DFT results

r²SCAN+rVV10 run on monolayer MoSe2 with an adsorbed Pt_6 cluster, minimum-energy surface-parallel geometry finished: smallest Pt-Pt separation within the cluster = 2.49 angstrom, nearest-neighbor distance to a surface Se atom = 2.37 angstrom, Σq_Bader over the cluster atoms = -0.33 e, Hirshfeld-partitioned net spin moment on the supported cluster = 0.1 μ_B, cluster–support adhesion energy, E_adh (gas-phase cluster fixed in the adsorbed geometry as reference, positive for binding) = 4.05 eV
ωB97M(2) with measured sublimation enthalpies and rev-vdW-DF2's formation energy of the solid run on the reaction 5 Mo(CO)6(g) + 3 SiH3CH3(g) → Mo5Si3(s) + 30 CO(g) + 3 H2(g) + 3 CH4(g) (remark: the same calculation in ωB97M-V missed its lab check) finished: reaction enthalpy ΔH at T = 298 K = 11.03 eV
B3LYP-D4/C-PCM run on HF-induced splitting of the Si–N bond in a water-solvated silicon nitride cluster (Si(NH2)3-NH2), associative pathway, 2 additional explicit waters, etchant concentration 1 mol/L (remark: this method missed its lab check; ωB97M-V's Si-N barriers are far below those from measured etch rates) finished: rise in G at 25 °C evaluated between the same two points as the ωB97M-V barrier = 10.2 kJ mol⁻¹
HSE06 run on β-Si3N4 [P63/m], Ge on Si's site next to Ge on Si's site, net spin 1 μB at charge -1 and 0 μB at charge -2, in a metastable form at charge -2 (remark: one charge is never the lowest (negative U); such values missed their lab check) finished: reorganisation energy λ for q = -1, starting at the q = -2 equilibrium geometry = 1.58 eV, Huang–Rhys factor in charge state -1, starting from the geometry of charge state -2 = 38, effective vibrational energy ħΩ of the charge -1 state along the -1/-2 configuration coordinate = 37 meV, reorganisation energy λ for q = -2, starting at the q = -1 equilibrium geometry = 1.31 eV, Huang–Rhys factor in charge state -2, starting from the geometry of charge state -1 = 29, effective vibrational energy ħΩ of the charge -2 state along the -1/-2 configuration coordinate = 41 meV
PBEsol run on wurtzite ZnO with Li on 16.7% of the cation sites and Ga on 16.7% of the cation sites, stress-free, one quasi-random Zn32Li8Ga8O48 cell (remark: not checked against measurements) finished: square of the thickness-mode electromechanical coupling factor kt = 8.4 %
r²SCAN molecular dynamics run on GaN(0001) with 75% of a monolayer of F, counted per top Ga atom, recoil ejection of N from the surface, PKA: N with 4 N–Ga bonds to the surface, depth from topmost atom: 2.34 Å, E_PKA = 11.44 eV, direction: outward normal, cell: 1.05 nm², temperature: 0 K, one trajectory finished: m(N) within the atomic spheres at t = 56.39 fs = 1.84 μ_B, m(N) within the atomic spheres at t = 71.01 fs = 1.89 μ_B
optB88-vdW on rev-vdW-DF2 geometries run on bare wurtzite ZnO(10-10), ordered monolayer of the alcohol C12H26O (R-OH → RO* + H*, R = dodecyl, H* on a surface anion), 2.98 molecules per nm², 1 per cell (remark: this kind of calculation missed its lab check; such changes were mostly too negative) finished: work function shift ΔΦ on coating (vacuum-level step, excluding band bending) = -0.76 eV
r²SCAN+rVV10 run on (Be_Mg)_8 in wurtzite MgO, 16-f.u. cell, one quasi-random structure, cell and atomic positions fully optimized (remark: not checked against measurements; the rock-salt cell is probably only metastable; the rock-salt cell is far from its ideal form; the wurtzite cell's phonons weren't tested) finished: energy above the rock-salt phase = -53.2 meV per formula unit
HSE06 ΔSCF on r²SCAN geometries run on amorphous In-Ga mixed oxide with a molar In-to-Ga ratio of 1:5, Ga atom (neighbours O at 1.90, 1.93, 1.94 and 1.99 Å; H at 1.67 Å; nearest metal Ga at 2.94 Å; 1.67 Å from the defect) at an O vacancy holding two H (charge 0; as two H on metals; the missing O was bonded to 3 Ga; nearest metals Ga at 2.0 Å, Ga at 2.1 Å, Ga at 2.5 Å, Ga at 3.4 Å and In at 3.5 Å) (remark: not checked against measurements; a learned potential made the glass) finished: gallium 2p core-level binding energy minus its mean value in the film without defects = 0.26 eV
ωB97M-V/SMD//B3LYP-D4 run on aqueous Si(GeH3)(OH)2-GeH3 + F⁻ reaction (Si–Ge cleavage, SiGe cluster model), etchant 1 mol dm⁻³, 1 additional explicit solvent water, associative mechanism (remark: this method missed its lab check; with so few waters the barrier may be far off; ωB97M-V's barriers for Ge and SiGe are far above those from measured etch rates) finished: electronic part (gas phase) of the Gibbs activation barrier at 25 °C = 22.2 kJ mol⁻¹, ΔΔG‡_solv (continuum model, 25 °C) = -3.2 kJ mol⁻¹, ΔZPE‡ at 25 °C = -0.9 kJ mol⁻¹, thermal enthalpy contribution to ΔG‡ at 25 °C = -0.2 kJ mol⁻¹, entropic contribution (−TΔS‡) to the Gibbs free energy of activation at 25 °C = 1.2 kJ mol⁻¹
rev-vdW-DF2 run on Al(dmap)Cl2 adsorbed on Al-terminated NiAl(100), dmap: 1-dimethylamino-2-propoxide (remark: this method missed its lab check on binding energies) finished: adsorption free energy in the harmonic approximation at 200 °C and 10 Pa = -1.17 eV, adsorption free energy in the harmonic approximation at 300 °C and 10 Pa = -0.87 eV, adsorption free energy in the harmonic approximation at 400 °C and 10 Pa = -0.58 eV
PBEsol on r²SCAN geometries run on one Ti interstitial in porous carbon-doped oxide (SiCOH) with a methyl-to-Si ratio of 2/3, q = +1, cell-to-cell mean (remark: not checked against measurements; the glass is a bond-switching model; a lower path may be missing; an electronic state is unsure) finished: migration energy barrier to a distance of 10 Å, referenced to the lowest site = 2.15 eV
r²SCAN with semicore states run on amorphous Ga-Zn mixed oxide with a molar Ga-to-Zn ratio of 5:1, Ga atom (bonded to 5 O at 1.87 to 1.99 Å), pristine structure from quench run 5 (remark: such values missed their lab check; a learned potential made the glass) finished: ⁷¹Ga C_Q = 23.5 MHz
PBEsol ΔSCF on HSE06 geometries run on amorphous HfO2 on amorphous InGaZnO4, Hf atom (bonded to 6 O at 2.03 to 2.19 Å; 3.4 Å from the defect's centre; 0.1 Å into the amorphous InGaZnO4 from the interface) at an O vacancy with added H (charge +3; 2.7 Å into the amorphous HfO2 from the interface) in a stack (remark: atoms' shifts narrowly missed their lab check; one small model of the interface; includes a wider rearrangement of the stack; atoms move off their sites; the passivant doesn't stay bonded at the defect; the frozen core made Hf's shifts 21% too large in test molecules; the band offset between the layers probably has the wrong sign) finished: Hf 4f chemical shift from the average binding energy in the bulk-like region of the amorphous HfO2 in the absence of the defect = 0.31 eV, initial-state contribution to the Hf 4f core-level shift relative to the mean line position inside defect-free amorphous HfO2 = 0.23 eV, core-hole screening part of the hafnium 4f XPS peak shift from the mean position inside the defect-free amorphous HfO2 layer = 0.08 eV
RPBE ΔSCF on r²SCAN+rVV10 geometries run on bare NiSi(010), in the setting Pnma, whose b is the shortest axis, O atom (bonded to C and Ti, and to Ni of the surface) of intact adsorbed Ti(OiPr)4, coverage 0.44 per nm² (remark: its lab check passed, but had no case like this; the thin slab distorts; the surface is metastable, as it has a lower form; partly dissociated, with a bond stretched by over 18%) finished: O 1s core-level binding energy (CLBE, Fermi-level reference, aligned to one measured peak) = 531.38 eV
PBEsol on HSE06 geometries run on 4H-silicon carbide, Si_C–Ti_Si, 4H polytype, charge +3, spin 1/2, on the quasi-cubic site of C and the quasi-cubic site of Si, about Cs symmetry, nucleus: Ti with 2 Si at 2.25 to 2.29 Å and 4 C at 2.33 to 2.63 Å, part of the defect and with the most spin (remark: transition-metal guests' couplings missed their lab check; the ground state is unsure; much of the isotropic part may be the PAW potential's error; the orbital term is left out, and may be large) finished: isotropic HFCC of titanium-47 = 13.7 MHz